[ωB97M-V/SMD//B3LYP-D4 with no outer waters] water-solvated [Ce(H₂O)₉]⁴⁺ cation, tricapped trigonal prismatic, singlet: smallest Ce–O(water) Wiberg bond index (WBI) = 0.44, maximum Ce–OH₂ Wiberg bond index = 0.47